DFT results

NiRe2O8 (P-3m1) (+3% biaxial strain in the (0001) plane, other dimensions held) was studied in HSE06, where its highest spin moment of any atom equals 1.785 Bohr magnetons.
rhombohedral Zn$_{2}$BeCdS$_{4}$ (R3m, #160) was studied in HSE06 (remark: doubtful: it includes the strain energy of another functional's geometry), where its ΔE$_{f}$ equals -0.90 eV/atom.